{"compound": "monoclinic ZrO2", "system": "F_{i}–Al_{Zr} center, charge -1, spin 1/2, about C1 symmetry, nucleus: Zr with 8 O at 2.05 to 2.36 Å, 2.23 Å from the atom with the most spin", "method": "PBEsol on HSE06 geometries", "remark": "this charge is never the stable one; the isotropic part lacks core polarization", "axial hyperfine parameter b of ⁹¹Zr (defined by A∥ = a + 2b) [MHz]": 0.35}